First-principles data

Formula & Space group & Case & measured & Functional & Remark & Formation energy [eV per atom] \\
\hline
Ge2Si5C5Sn2 & R3m & - & - & PBEsol & - & 0.42 \\
SrAlB2O6 & R-3 & - & - & r2SCAN & - & -2.79 \\
Bi2LaGaO6 & R3 & - & - & WC & doubtful: it includes the strain energy of another functional's geometry & -1.87 \\
K5AuCl4 & C2/m & - & - & HSE06 & - & -1.68 \\
ordered NiNbSi1.5Ge0.5 & P4mm & - & - & AM05 & - & -0.32 \\
Ti8Fe6IrPt & I4/mmm & - & - & r2SCAN & - & -0.38 \\
TiNbC2 & P4/mmm & - & - & r2SCAN & - & -0.90 \\
Y3Ag2Al7 & R-3m & - & - & PET-MAD-S 1.6 (machine-learned potential) & - & -0.50 \\
AgCuIn & P-6m2 & - & - & PET-OMat-S (machine-learned potential) & - & 0.08 \\
Al4As3Sb & I-42m & - & - & WC & - & -0.36 \\
CuOI & Pna21 & - & - & r2SCAN+D3(BJ) & - & -0.41 \\
MoPt2Se6 & C2/m & - & - & r2SCAN+rVV10 & - & -0.38 \\
C2Cl4N3As & Cmcm & - & - & LDA & doubtful: it includes the strain energy of another functional's geometry & -0.16 \\
CaB6 & Pm-3m & - & formation enthalpy = -28.6 kcal/mol (298 K) & HSE06 & - & -0.43 \\
HfSn3S7Se & R3m & - & - & HSE06 & doubtful: it includes the strain energy of another functional's geometry & -0.69 \\
HfMnAuRh & F-43m & - & - & SOGGA11 & - & -0.47 \\
Hf2NbAl & Cmcm & - & - & LDA & doubtful: it includes the strain energy of another functional's geometry & -0.20 \\
HfTaGe & P4/nmm & - & - & OFR2 & - & -0.58 \\
Pb3ZnTaNbO9 & P3m1 & - & - & LDA & doubtful: it includes the strain energy of another functional's geometry & -2.24 \\
Cr3AgSe8 & C2/m & - & - & r2SCAN & doubtful: it includes the strain energy of another functional's geometry & -0.22 \\
ZrPdAg & I4mm & - & - & r2SCAN & - & -0.48 \\
Pt5Zn3 & Cmmm & - & - & WC & doubtful: it includes the strain energy of another functional's geometry & -0.44 \\
ordered AlAs0.375Sb0.625 & R3m & R3m site ordering, fraction of unlike pairs = 12% & - & MACE-MPA-0 (machine-learned potential) & - & -0.25 \\
CsScCdF6 & P312 & - & - & PBEsol & - & -3.13 \\